Calculated properties

Task: estimate the HSE06 hybrid DFT result for Ir_Ga in GaAs (charge 0, spin 1, about Cs symmetry, nucleus: Ga with 4 As at 2.45 to 2.47 Å, 4.04 Å from the atom with the most spin, mean of 3 alike) (remark: the ground state is unsure; the isotropic part lacks core polarization).
Answer: principal value of A(⁶⁹Ga) closest to zero 69.8 MHz, intermediate-magnitude principal value of the ⁶⁹Ga hyperfine tensor 70.7 MHz and ⁶⁹Ga A-tensor eigenvalue of largest magnitude 80.5 MHz

Task: estimate the HSE06 hybrid DFT result for the (Fe_Ga–Cl_O) defect complex in β-Ga₂O₃ (space group C2/m) (charge +1, spin 5/2, on the O site with 3 Ga at a mean 1.91 Å and the Ga site with 6 O at a mean 2.00 Å, about C1 symmetry, nucleus: Ga with 4 O at 1.83 to 1.86 Å, 3.38 Å from the atom with the most spin) (remark: the isotropic part lacks core polarization).
Answer: principal value of A(⁶⁹Ga) closest to zero 5.22 MHz, intermediate-magnitude principal value of the ⁶⁹Ga hyperfine tensor 5.76 MHz and ⁶⁹Ga A-tensor eigenvalue of largest magnitude 8.01 MHz

Q: What does HSE06 hybrid DFT give for W_In in monoclinic InGaZnO₄ (space group P2/m) (Ga and Zn ordered in rows, charge +1, spin 1, on the In site with 6 O at a mean 2.19 Å, about C2h symmetry, nucleus: Ga with 5 O at 1.86 to 2.16 Å, 3.61 Å from the atom with the most spin, mean of 2 alike) (remark: sensitive to the k-mesh; rough, as it's sensitive to the k-mesh; the isotropic part lacks core polarization)?
A: The principal value of A(⁶⁹Ga) closest to zero is 14.4 MHz, the intermediate-magnitude principal value of the ⁶⁹Ga hyperfine tensor is 14.4 MHz and the ⁶⁹Ga A-tensor eigenvalue of largest magnitude is 16.6 MHz.

Task: estimate the HSE06 hybrid DFT result for the (Ca_Ga–Al_Ga) defect complex in GaN (charge +1, spin 1, about C1 symmetry, nucleus: Ga with 4 N at 1.91 to 1.98 Å, 4.07 Å from the atom with the most spin) (remark: the isotropic part lacks core polarization).
Answer: principal value of A(⁶⁹Ga) closest to zero -41.0 MHz, intermediate-magnitude principal value of the ⁶⁹Ga hyperfine tensor -43.0 MHz and ⁶⁹Ga A-tensor eigenvalue of largest magnitude -44.6 MHz